Simulation summary

* Dy12Pb3SnB4 (Im-3m): r²SCAN, with independent particles extinction coefficient κ of the film at a wavelength of 365 nm 3.26, n (film, λ = 365 nm) 3.33
* tetragonal vanadium hemicarbide (P4<sub>2</sub>/mnm, tetragonal): r²SCAN, with independent particles extinction coefficient κ of the film at a wavelength of 365 nm 2.64, n (film, λ = 365 nm) 2.67
* orthorhombic TaWCuAl<sub>5</sub> (Pmm2, orthorhombic): r²SCAN, with independent particles extinction coefficient κ of the film at a wavelength of 365 nm 2.85, n (film, λ = 365 nm) 3.78
* tetragonal TaW<sub>2</sub>Si<sub>6</sub> (I4/mmm, tetragonal): r²SCAN, with independent particles extinction coefficient κ of the film at a wavelength of 365 nm 2.41, n (film, λ = 365 nm) 4.11
* tetragonal CoVO<sub>4</sub> (I4<sub>1</sub>md, tetragonal): r²SCAN+U with the gap of HSE06, with independent particles extinction coefficient κ of the film at a wavelength of 365 nm 1.63, n (film, λ = 365 nm) 3.65
* monoclinic NiSi<sub>3</sub>P<sub>4</sub> (Cm, monoclinic): r²SCAN with the gap of HSE06, with independent particles extinction coefficient κ of the film at a wavelength of 365 nm 2.61, n (film, λ = 365 nm) 3.16
* tetragonal YTaPt<sub>2</sub>Sn<sub>2</sub> (I-42d, tetragonal): r²SCAN with the gap of HSE06, with independent particles extinction coefficient κ of the film at a wavelength of 365 nm 2.78, n (film, λ = 365 nm) 3.19
* rhombohedral SnPTe<sub>3</sub> (R-3, rhombohedral): r²SCAN with the gap of HSE06, with independent particles extinction coefficient κ of the film at a wavelength of 365 nm 3.17, n (film, λ = 365 nm) 3.35
* TiTaWRe (F-43m): r²SCAN, with independent particles extinction coefficient κ of the film at a wavelength of 365 nm 2.67, n (film, λ = 365 nm) 3.39
* rhombohedral Co<sub>2</sub>Si<sub>3</sub>Se<sub>3</sub> (R-3, rhombohedral): r²SCAN+rVV10 with the gap of HSE06, with independent particles extinction coefficient κ of the film at a wavelength of 365 nm 2.23, n (film, λ = 365 nm) 4.57
* tetragonal Sc<sub>4</sub>MgHfOs<sub>4</sub> (P4/mmm, tetragonal): r²SCAN, with independent particles extinction coefficient κ of the film at a wavelength of 365 nm 2.66, n (film, λ = 365 nm) 3.20
* tetragonal Ir<sub>2</sub>TiAl (I4/mmm, tetragonal): r²SCAN, with independent particles extinction coefficient κ of the film at a wavelength of 365 nm 3.32, n (film, λ = 365 nm) 3.59
* orthorhombic NbZnSi (Cmcm, orthorhombic): r²SCAN+D4, with independent particles extinction coefficient κ of the film at a wavelength of 365 nm 2.87, n (film, λ = 365 nm) 3.27
* KLaSn3Se5 (R3m): r²SCAN with the gap of HSE06, with independent particles extinction coefficient κ of the film at a wavelength of 365 nm 2.46, n (film, λ = 365 nm) 3.48
* Ba6Bi3O2 (I4/mmm): r²SCAN, with independent particles extinction coefficient κ of the film at a wavelength of 365 nm 1.29, n (film, λ = 365 nm) 2.67
* trigonal Sr<sub>3</sub>Mg<sub>2</sub>CdZn<sub>3</sub>Sb<sub>6</sub> (P3m1, trigonal): r²SCAN with the gap of HSE06, with independent particles extinction coefficient κ of the film at a wavelength of 365 nm 2.43, n (film, λ = 365 nm) 4.08
* LaOs2B2 (Fddd): r²SCAN, with independent particles extinction coefficient κ of the film at a wavelength of 365 nm 2.28, n (film, λ = 365 nm) 3.28
* MgNi3O7 (P-1): r²SCAN, with independent particles extinction coefficient κ of the film at a wavelength of 365 nm 2.57, n (film, λ = 365 nm) 2.63
* MgHg4Se5 (I-4m2): r²SCAN+rVV10, with independent particles extinction coefficient κ of the film at a wavelength of 365 nm 1.13, n (film, λ = 365 nm) 2.44
* trigonal Sr<sub>8</sub>Zr<sub>2</sub>Ta<sub>19</sub>Fe<sub>19</sub>Co<sub>2</sub>Sb<sub>21</sub>S<sub>8</sub> (P3m1, trigonal): r²SCAN with the gap of HSE06, with independent particles extinction coefficient κ of the film at a wavelength of 365 nm 2.82, n (film, λ = 365 nm) 3.32
* orthorhombic GeSiTe (Cmcm, orthorhombic): r²SCAN+D4, with independent particles extinction coefficient κ of the film at a wavelength of 365 nm 1.54, n (film, λ = 365 nm) 4.10
* cubic Ta<sub>3</sub>Fe<sub>3</sub>O (Fd-3m, cubic): r²SCAN, with independent particles extinction coefficient κ of the film at a wavelength of 365 nm 2.83, n (film, λ = 365 nm) 2.81
* monoclinic LiSrAlSb<sub>2</sub> (P2/m, monoclinic): r²SCAN with the gap of HSE06, with independent particles extinction coefficient κ of the film at a wavelength of 365 nm 2.09, n (film, λ = 365 nm) 3.79
* rhombohedral Y<sub>2</sub>Al<sub>3</sub>Ge (R-3m, rhombohedral): r²SCAN, with independent particles extinction coefficient κ of the film at a wavelength of 365 nm 3.26, n (film, λ = 365 nm) 2.60
* hexagonal ordered Sr<sub>0.25</sub>Ca<sub>0.75</sub>Sb (P-62m, hexagonal): r²SCAN, with independent particles extinction coefficient κ of the film at a wavelength of 365 nm 1.53, n (film, λ = 365 nm) 2.93
* cubic Os<sub>2</sub>TiSi (Fm-3m, cubic): r²SCAN, with independent particles extinction coefficient κ of the film at a wavelength of 365 nm 3.59, n (film, λ = 365 nm) 5.14
* rhombohedral Nd<sub>3</sub>Dy<sub>3</sub>Pb<sub>2</sub>C<sub>2</sub> (R-3m, rhombohedral): r²SCAN, with independent particles extinction coefficient κ of the film at a wavelength of 365 nm 2.61, n (film, λ = 365 nm) 3.03
* hexagonal Hf<sub>5</sub>Ge<sub>3</sub>C (P6<sub>3</sub>/mcm, hexagonal): r²SCAN, with independent particles extinction coefficient κ of the film at a wavelength of 365 nm 2.61, n (film, λ = 365 nm) 3.02
* cubic Sc<sub>4</sub>Rh<sub>7</sub>As<sub>6</sub> (Im-3m, cubic): r²SCAN, with independent particles extinction coefficient κ of the film at a wavelength of 365 nm 2.68, n (film, λ = 365 nm) 2.96
* cubic LiAlSi (F-43m, cubic): r²SCAN with the gap of HSE06, with independent particles extinction coefficient κ of the film at a wavelength of 365 nm 2.44, n (film, λ = 365 nm) 5.96
* tetragonal Sr<sub>4</sub>V<sub>3</sub>O<sub>10</sub> (I4/mmm, tetragonal): r²SCAN, with independent particles extinction coefficient κ of the film at a wavelength of 365 nm 0.81, n (film, λ = 365 nm) 2.45
* cubic Ba<sub>2</sub>Ir<sub>3</sub>O<sub>9</sub> (I23, cubic): r²SCAN, with independent particles extinction coefficient κ of the film at a wavelength of 365 nm 0.78, n (film, λ = 365 nm) 2.19